Within r2SCAN-D4//ωB97X-D3(BJ), the gas-phase dissociative ionization e⁻ + HfF4(NMe3) → HfF4 + NMe3⁺ + 2 e⁻ (remark: not checked against measurements) is found to have a thermochemical onset at 0 K of 8.66 eV.